initially bare TiN(100), then modified (N replaced by 2 O: 2.8 per nm²), recoil ejection of TiO from the surface, kick along the outward normal to the group TiO as a whole, which has 3 Ti-N and 2 Ti-O bonds to the surface and whose Ti lies 1.64 Å below the highest atom, 0.71 nm² cell at 0 K, one trajectory after a recoil of 6.981 eV
functional: r2SCAN molecular dynamics
rise of the TiO (at 152.31 fs): 3.51 Å